Simulation summary

compound & space group & case & method & result \\
\hline
AlBNSb & P-6m2 & - & PET-OMAD-S+D3(BJ) (machine-learned potential) & bulk modulus K 98 GPa \\
ScCu$_2$InO$_4$ & #12 & -0.75% uniaxial strain along [001] & DFT-PBEsol & energy relative to the unstrained structure 0.376 meV/atom; σ (uniaxial, tension positive) -1.008 GPa \\
ordered GaP$_{0.5}$Sb$_{0.5}$ & #156 & - & DFT-PBE & Debye temperature Θ$_D$ from the average sound velocity 300.5 K \\
SrPbSn2O6 & Amm2 & - & DFT-PBE & calculated minimum direct band gap 1.889 eV \\
In2Te3 & Imm2 & +1% uniaxial strain along [001] & DFT-PBE & maximum distance from Te to its first-shell neighbors 2.895 Å; average lateral strain -0.221 % \\
FeCo2Pt & Cm & - & DFT-PBEsol & N(E) within ~0.4 eV of E$_F$ 1.072 states/eV per atom; near-E$_F$ spin polarization -59.94 %; max. atomic spin moment m$_s$ 2.847 μ_B \\
InGaSb2 & P3m1 & - & PET-MAD-S 1.6 (machine-learned potential) & G$_{VRH}$ 24.47 GPa; polycrystalline Young's modulus (Hill) 62.02 GPa; stiffness matrix element C11 79.36 GPa; stiffness matrix element C12 30.14 GPa; stiffness matrix element C13 21.40 GPa; stiffness matrix element C33 95.58 GPa \\
zinc selenate (ZnSeO$_4$) & - & freestanding sheet & DFT-PBE & ionization potential 7.94 eV \\
ScAl3O6 & Cm & +2.4% biaxial strain in the (100) plane & CHGNet 0.3.0 (machine-learned potential) & energy relative to the unstrained structure 8.974 meV/atom; direction-averaged in-plane stress σ$_{ip}$ (positive for tension) 5.444 GPa \\
Sr$_2$CaMoO$_6$ & #225 & - & SevenNet-0 (machine-learned potential) & lowest zone-center optical phonon frequency (negative if imaginary) -172.2 cm⁻¹ \\
LaC$_6$ & #221 & - & PET-MAD-S 1.6 (machine-learned potential) & lowest zone-center optical phonon frequency (negative if imaginary) -521.4 cm⁻¹ \\
ScNbSi$_2$ & #31 & - & PET-MAD-S 1.6 (machine-learned potential) & ΔH$_f$ -0.79 eV/atom \\